{"compound": "CsCl-type NpAs", "space_group": "Pm-3m", "method": "r²SCAN", "net moment [μB per atom]": 1.99}
{"compound": "LaYAg3Zn", "space_group": "Cm", "system": "-2% biaxial strain in the (100) plane", "method": "r²SCAN", "density of states within about 0.2 eV of the Fermi level [states/eV per atom]": 0.603, "energy relative to the unstrained cell [meV/atom]": 4.280, "mean in-plane stress, positive in tension [GPa]": -1.591}
{"compound": "Rb2AgRhF6", "space_group": "Fm-3m", "method": "HSE", "calculated smallest direct gap [eV]": 3.858}
{"compound": "AlB2-type CrB2", "system": "+1.5% (0001) biaxial strain", "method": "GGA-PBEsol", "remark": "doubtful", "lattice constant c [Å]": 2.853, "measured": "unstrained CrB2 (θ, AlB2 type, P6/mmm): a = 2.969, c = 3.066 Å"}
{"compound": "Cu2HgSiSeTe3", "space_group": "Cm", "system": "ordered Cm structure with 50% unlike-atom pairs", "method": "r²SCAN-L", "calculated band gap [eV]": 0.00}
{"compound": "Au3InSn3", "space_group": "R-3", "method": "PET-OMat-S (machine-learned potential)", "shear modulus (Hill average) [GPa]": 4.59, "Young's modulus (Hill average) [GPa]": 13.36, "elastic constant C11 [GPa]": 62.72, "elastic constant C12 [GPa]": 54.30, "elastic constant C13 [GPa]": 37.57, "elastic constant C33 [GPa]": 62.05}
{"compound": "NiSiS", "space_group": "Pca21", "method": "MS-B86bl", "hole mass (harmonic mean over directions) [m_e]": 0.389}
{"compound": "NiPtAg4Cu10", "space_group": "Pm", "method": "rev-vdW-DF2", "calculated band gap [eV]": 0.00}